Task: estimate the r²SCAN ΔSCF on r²SCAN+rVV10 geometries result for a surface Co atom (bonded to 9 Co, and to Zn of the adsorbate; level with the adsorbate-free surface's top heavy atom; one of 3 alike) beside reacted ZnMe2 (split into CH3Zn (on Co) and CH3 (on Co)) on bare Co(0001) (coverage 1.19 per nm²) (remark: its lab check passed, but had no case like this; other products may be lower; about the mean of a spin-split line).
Answer: Co 2p3/2 binding energy shift relative to the substrate peak -0.04 eV, Co 2p3/2 initial-state shift vs. the substrate line -0.08 eV and relaxation contribution to the Co 2p3/2 chemical shift with respect to the substrate peak 0.04 eV